Computed values

Calculations on substitutional N on the Si site at the Si-core vacancy-type Frank partial in SiC (carborundum) in #186 (4H polytype, b = 1/4[0001], line direction ⟨11-20⟩, fault plane (0001), lowest-energy core found, one defect every 12.3 Å along the line) with DFT (r2SCAN) (remark: not checked against measurements) yield a transition level above the bulk valence band (+1/0, at the core) of 1.23 eV, a transition level above the bulk valence band (+1/0, in the bulk) of 1.33 eV and a transition level above the bulk valence band (0/-1, in the bulk) of 1.83 eV.